Calculated properties

Q: What does B2GP-PLYP-D3(BJ)//ωB97X-D3(BJ) give for the gas-phase electron-impact dissociative ionization IrHCl₃ + e⁻ → Cl⁺ + IrHCl₂ + 2e⁻ (remark: not checked against measurements)?
A: The thermochemical threshold energy at 0 K is 15.33 eV.

Q: What does transition-state theory on r2SCAN+rVV10 give for the reaction Ru(EtCp)(dmpd) → C14H19Ru* + H* (by C-H scission; Ru(EtCp)(dmpd) = (2,4-dimethylpentadienyl)(ethylcyclopentadienyl)ruthenium) at a full inhibitor layer of (dimethylamino)trimethylsilane (bound by SiMe3(NMe2) → SiC5H14N* + ½ H2; 1.9 per nm²), less one molecule per cell, on pristine Ru(0001) (1.57 nm² slab cell, gas phase at 10 Pa) (remark: not checked against measurements; an unconfirmed saddle; with estimated vibrations)?
A: The log10 of the net rate per site in s⁻¹, ignoring competing reactions (150 °C) is 4.2, the log10 of the net rate per site in s⁻¹, ignoring competing reactions (250 °C) is 4.1 and the log10 of the net rate per site in s⁻¹, ignoring competing reactions (350 °C) is 4.1.

Task: estimate the HSE06 result for a Si atom (bonded to 4 O at 1.60 to 1.64 Å; 5.1 Å into the amorphous SiO2 from the interface) in a stack of SiO2 on Si3N4 (model 2) (remark: one small model of the interface).
Answer: intrinsic-atomic-orbital (IAO) charge of Si (ground state) 1.81 e

Task: estimate the rev-vdW-DF2 result for PF3 adsorbed on Si-terminated NiSi2(111) (remark: this method missed its lab check).
Answer: adsorption energy (negative if bound) -0.30 eV and formation energy (against HF(g), PH3(g) and H2(g)) -1.71 eV

Q: What does r2SCAN with HSE06 band edges give for a Co interstitial defect in anosovite-type Ta<sub>3</sub>N<sub>5</sub> (remark: a lower state may be missing; a charge may not be stable)?
A: The highest stable charge is 4 e.

Q: What does DD-PBE0 on HSE06 geometries give for a vacancy on the Si sublattice in 4H-SiC (4H polytype, charge -1, spin 3/2, on the hexagonal site of Si, about C3v symmetry, nucleus: Si with 4 C at 1.83 to 1.91 Å, 1.83 Å from the atom with the most spin, mean of 9 alike) (remark: the isotropic part lacks core polarization)?
A: The isotropic ²⁹Si hyperfine coupling a is 8.08 MHz and the axial ²⁹Si hyperfine coupling b (A∥ = a + 2b) is -0.23 MHz.

Task: estimate the ωB97X-D3(BJ) result for gaseous SiF3(OMe)⁻ (doublet, anion of: trifluoro(methoxy)silane) (remark: the ion is at best metastable).
Answer: shortest Si-F distance (center to ligand) 1.639 Å, longest Si-F distance (center to ligand) 1.690 Å, Si-O distance 1.740 Å, smallest F-Si-F angle 94 degrees, largest F-Si-F angle 105 degrees and smallest F-Si-O angle 92 degrees

Q: What does r2SCAN give for an O atom (bonded to 2 In and 1 Ga; 3.74 Å from the defect) at interstitial H (charge -1; as H on metal; nearest metals Zn at 1.7 Å, Zn at 1.8 Å, Ga at 2.2 Å, Zn at 2.9 Å and Zn at 3.1 Å) in amorphous phase of In-Ga-Zn-O with 1:1:2 cation stoichiometry (remark: such values missed their lab check; a learned potential made the glass; usually not the lowest form at this charge; includes a lasting rearrangement of the glass)?
A: The quadrupole coupling C_Q of ¹⁷O is 4.38 MHz and the field-gradient asymmetry η is 0.69.

Q: What does rev-vdW-DF2 give for a 3-layer stack of InSe in AbbA CaaC AbbA stacking (site order bottom to top, uppercase = anion, symmetric double-gate doping, T<sub>el</sub> = 300 K, fixed ions) (remark: not checked against measurements)?
A: The share of the carriers on layer 1 from the bottom with 0.3×10¹³ holes per cm² is 0.26, the share of the carriers on layer 2 from the bottom with 0.3×10¹³ holes per cm² is 0.47, the share of the carriers on layer 3 from the bottom with 0.3×10¹³ holes per cm² is 0.26, the share of the carriers on layer 1 from the bottom with 0.3×10¹³ electrons per cm² is 0.33, the share of the carriers on layer 2 from the bottom with 0.3×10¹³ electrons per cm² is 0.35 and the share of the carriers on layer 3 from the bottom with 0.3×10¹³ electrons per cm² is 0.33.

Task: estimate the scalar-relativistic Hartree-Fock result for a pair of neutral K and Se atoms in vacuum (pair energy minus the sum of the isolated-atom energies, lowest state found) (remark: not checked against measurements).
Answer: interaction energy (1.8 Å apart) 6.974 eV, interaction energy (2 Å apart) 2.941 eV, interaction energy (2.2 Å apart) 0.711 eV and interaction energy (2.4 Å apart) -0.453 eV

Q: What does B2GP-PLYP-D3(BJ)//ωB97X-D3(BJ) give for the gas-phase ion-pair formation e⁻ + GeMe2F → GeMeF⁺ + CH3⁻ + e⁻ (remark: not checked against measurements)?
A: The thermochemical threshold energy at 0 K is 10.66 eV.

Task: estimate the HSE06-D3//r2SCAN+rVV10 result for MoO<sub>2</sub>Cl<sub>2</sub> on Si(100)-(2×1) bearing an OH–H pair on every dimer in the same-side (non-alternating) arrangement along the row (coverage 0.85 per nm², reacted: 1 of its O on 1 Si, its Mo on 1 Si, inserted into a surface bond, and in the surface 1 Si-Si bond opened) (remark: not checked against measurements; other products may be lower).
Answer: reactive adsorption energy from the gas (negative if exothermic) -1.59 eV

Q: What does PBEsol + Landauer transport give for Mn substituting for Al at the (112)[1-10] symmetric tilt grain boundary in θ-CuAl2 (1.21 solute atoms per nm²) (remark: the same calculation in r2SCAN missed its lab check on pure metals' clean boundaries; may include another fault beside the boundary; a lower structure may exist; what a magnetic solute adds depends strongly on the functional; may not be converged)?
A: The specific resistance of one spin channel alone (spin up) is 1.10 fΩ m² and the specific resistance of one spin channel alone (spin down) is 1.40 fΩ m².

Q: What does HSE06 + one-dimensional multiphonon theory give for an Ag interstitial defect in baddeleyite-type HfO<sub>2</sub> (net magnetization 0 μB (q = +1), 1 μB (q = 0)) (remark: one charge is never the lowest (negative U); from an extrapolated curve; near or past the s-wave limit, so it only shows fast capture; such values missed their lab check badly, and real capture can be far faster)?
A: The direct multiphonon capture cross-section at 300 K (electron capture at charge +1) is 7.5e-13 cm², the direct multiphonon capture cross-section at 150 K (electron capture at charge +1) is 1.7e-12 cm², the direct multiphonon capture cross-section at 450 K (electron capture at charge +1) is 4.5e-13 cm², the direct multiphonon capture coefficient at 300 K (electron capture at charge +1) is 7e-06 cm³/s and the activation energy of the capture cross-section near 300 K (electron capture at charge +1) is -0.03 eV.

Task: estimate the r2SCAN+rVV10 result for monoclinic HfO<sub>2</sub>, space group P21/c, with Y on 3.12% and Ta on 3.12% of cation sites (stress-free, Hf<sub>30</sub>YTaO<sub>64</sub> SQS supercell, one configuration) (remark: not checked against measurements).
Answer: shortest edge of the pseudocubic cell 5.095 Å, middle edge of the pseudocubic cell 5.189 Å and longest edge of the pseudocubic cell 5.261 Å

Task: estimate the HSE06 on r2SCAN geometries result for an O atom (bonded to 1 In, 1 Ga and 1 Zn; 3.26 Å from the defect) at an O vacancy (charge 0; the missing O was bonded to 1 In, 1 Ga and 2 Zn; nearest metals Zn at 1.5 Å, Ga at 1.7 Å, In at 1.9 Å, Zn at 2.6 Å and Zn at 3.6 Å) in amorphous phase of In-Ga-Zn-O with 2:1:2 cation stoichiometry (remark: such values missed their lab check; a learned potential made the glass).
Answer: quadrupole coupling C_Q of ¹⁷O 3.45 MHz